RPBE run on TiNbCo4Al2 in Pmm2 (remark: doubtful: it includes the strain energy of another functional's geometry) finished: formation energy = -0.21 eV per atom
r2SCAN run on GaAlNP in Cm, -0.8% biaxial strain in the (001) plane finished: volume = 14.9 Å³ per atom